Computed values

Calculations on IrAgS2 (space group R-3m, No. 166) with DD-r²SCANH with spin-orbit coupling yield a bandgap difference (lowest direct − fundamental, DD-r2SCANH) of 0.26 eV.

With DD-r²SCANH with spin-orbit coupling, we obtain for cation-ordered wurtzite WZn3N4 a bandgap difference (lowest direct − fundamental, DD-r2SCANH) of 0.20 eV.

Calculations on CaRh2O4 (space group Pnma) with DD-r²SCANH with spin-orbit coupling yield a bandgap difference (lowest direct − fundamental, DD-r2SCANH) of 0.02 eV.

With DD-r²SCANH, we obtain for TiNF (space group Pmmn) a bandgap difference (lowest direct − fundamental, DD-r2SCANH) of 0.00 eV.

Calculations on Ca3Cs4F10 (space group I4/mmm, No. 139) with DD-r²SCANH with spin-orbit coupling yield a bandgap difference (lowest direct − fundamental, DD-r2SCANH) of 0.06 eV.

With DD-r²SCANH with spin-orbit coupling, we obtain for MgCu2SiS4 (space group Pmn2_1, No. 31) a bandgap difference (lowest direct − fundamental, DD-r2SCANH) of 0.00 eV.

Calculations on AgAl5Te8 (space group P-42m) with DD-r²SCANH with spin-orbit coupling yield a bandgap difference (lowest direct − fundamental, DD-r2SCANH) of 0.05 eV.

Calculations on Tl3AsO4 (space group P6_3, No. 173) with DD-r²SCANH with spin-orbit coupling yield a bandgap difference (lowest direct − fundamental, DD-r2SCANH) of 0.27 eV.

With DD-r²SCANH with spin-orbit coupling, we obtain for Zr8Sc2O19 (space group P-4m2, No. 115) a bandgap difference (lowest direct − fundamental, DD-r2SCANH) of 0.13 eV.

With DD-r²SCANH with spin-orbit coupling, we obtain for ZnCd2MgTe4 (space group I-4, No. 82) a bandgap difference (lowest direct − fundamental, DD-r2SCANH) of 0.00 eV.

With DD-r²SCANH with spin-orbit coupling, we obtain for In5LiS8 (space group F-43m, No. 216) a bandgap difference (lowest direct − fundamental, DD-r2SCANH) of 0.03 eV.

Calculations on AgAlTeSe (space group I212121) with DD-r²SCANH with spin-orbit coupling yield a bandgap difference (lowest direct − fundamental, DD-r2SCANH) of 0.00 eV.

Calculations on RhAgS2 (space group R3m, No. 160) with DD-r²SCANH with spin-orbit coupling yield a bandgap difference (lowest direct − fundamental, DD-r2SCANH) of 0.18 eV.

With DD-r²SCANH with spin-orbit coupling, we obtain for Ca3GeSi2O9 (space group P-1) a bandgap difference (lowest direct − fundamental, DD-r2SCANH) of 0.15 eV.

With DD-r²SCANH with spin-orbit coupling, we obtain for wurtzite LiBr a bandgap difference (lowest direct − fundamental, DD-r2SCANH) of 0.00 eV.

With DD-r²SCANH with spin-orbit coupling, we obtain for eulytite-type Bi4Ge3O12 a bandgap difference (lowest direct − fundamental, DD-r2SCANH) of 0.05 eV.

With DD-r²SCANH with spin-orbit coupling, we obtain for InCu2BSe4 (space group I-4, No. 82) a bandgap difference (lowest direct − fundamental, DD-r2SCANH) of 0.00 eV.

With DD-r²SCANH with spin-orbit coupling, we obtain for HfO2 (space group Pbcn, No. 60) a bandgap difference (lowest direct − fundamental, DD-r2SCANH) of 0.04 eV.

Calculations on In2CuLiTe4 (space group I-4, No. 82) with DD-r²SCANH with spin-orbit coupling yield a bandgap difference (lowest direct − fundamental, DD-r2SCANH) of 0.00 eV.

Calculations on Cd4OS3 (space group Pmn21) with DD-r²SCANH with spin-orbit coupling yield a bandgap difference (lowest direct − fundamental, DD-r2SCANH) of 0.00 eV.

With DD-r²SCANH with spin-orbit coupling, we obtain for Hf2Sr3O7 (space group Ccce, No. 68) a bandgap difference (lowest direct − fundamental, DD-r2SCANH) of 0.00 eV.

With DD-r²SCANH with spin-orbit coupling, we obtain for AuRbSe (space group Cmcm, No. 63) a bandgap difference (lowest direct − fundamental, DD-r2SCANH) of 0.33 eV.

With DD-r²SCANH with spin-orbit coupling, we obtain for zinc-blende Ge0.5Si0.5 a bandgap difference (lowest direct − fundamental, DD-r2SCANH) of 1.53 eV.

With DD-r²SCANH, we obtain for CaO3 (space group Aea2, No. 41) a bandgap difference (lowest direct − fundamental, DD-r2SCANH) of 0.00 eV.